DFT results

compound  symmetry  system  functional  remark  heat of formation [eV atom⁻¹]  experimental value
Cu4SnGeS2Te4  Pmm2  1 + 1 superlattice  SG4  doubtful: it includes the strain energy of another functional's geometry  -0.1  -
Sc$_{4}$CuAuZnAl  R3m, No. 160  1/1 superlattice  r²SCAN  -  -0.5  -
CdCoNiIn intermetallic  F$\bar{4}$3m, No. 216  -  PET-OMat-S (machine-learned potential)  not the ground state  0.1  -
Ca$_{2}$Ag$_{3}$Ga intermetallic  R$\bar{3}$m, No. 166  -  r²SCAN+SOC  doubtful: it includes the strain energy of another functional's geometry  -0.3  -
HfRu2Cu  P4/mmm  -  r²SCAN+rVV10  doubtful: it includes the strain energy of another functional's geometry  -0.2  -
Y6Ru4ZnCd  P4/mmm  2 + 2 superlattice  PET-OMAD-S (machine-learned potential)  -  -0.3  -
antiperovskite Lu$_{3}$AlC  -  -  MS2  doubtful: it includes the strain energy of another functional's geometry  -0.5  -
CoPdSi$_{2}$ (cobalt palladium silicide)  P2$_{1}$/m, No. 11  1/1 superlattice  MACE-MPA-0 (machine-learned potential)  -  -0.5  -
TiRh$_{2}$ intermetallic  C2/m, No. 12  -  r²SCAN  -  -0.7  -
SrMg$_{2}$InO (strontium magnesium indium oxide)  P4/mmm, No. 123  -  MACE-MPA-0 (machine-learned potential)  -  -1.0  -
Mn$_{2}$SSe$_{2}$  -  2D sheet  r²SCAN+rVV10  -  -0.8  -
D022 NbAl$_{3}$  -  -  SCAN+rVV10  doubtful: it includes the strain energy of another functional's geometry  -0.5  -
ordered Ba$_{0.5}$Sr$_{0.5}$NiS$_{3}$  P$\bar{3}$m1, No. 164  2/2 superlattice  GGA-PBEsol  -  -1.0  -
Ir2SnGe  P-6m2  1 + 1 superlattice  SOGGA  -  -0.2  -
EuAgAs (europium silver arsenide)  P6$_{3}$/mmc, No. 194  -  GGA-PBEsol  -  -0.8  -
Cu3Si  Pmmn  -  r²SCAN  -  -0.1  Cu3Si (phase not stated): formation enthalpy -13.6 kJ/mol
Fe2CoNi2Ir7  Cmm2  2 + 2 superlattice  MACE-MPA-0 (machine-learned potential)  -  0.0  -
Au$_{3}$GaTe$_{2}$Se$_{2}$  Fmm2, No. 42  1/1 superlattice  HSE  doubtful: it includes the strain energy of another functional's geometry  -0.1  -
NiPdB (nickel palladium boride)  P4/mbm, No. 127  1/1 superlattice  GGA-PBEsol  -  -0.2  -
ordered GeIn$_{0.5}$Ga$_{0.5}$BiSe  P3m1, No. 156  1/1 superlattice  MACE-MPA-0+D3(BJ) (machine-learned potential)  -  -0.1  -
delafossite CuGaO2  R-3m  -  TPSS  doubtful: it includes the strain energy of another functional's geometry  -1.3  -
TiVB$_{2}$ (titanium vanadium boride)  Amm2, No. 38  1/1 superlattice  r²SCAN+rVV10  doubtful: it includes the strain energy of another functional's geometry  -0.9  -
Y$_{2}$AuPb intermetallic  P2$_{1}$/m, No. 11  -  GGA-PBEsol  -  -0.7  -
V$_{5}$Pt intermetallic  Cmmm, No. 65  -  r²SCAN  -  -0.3  -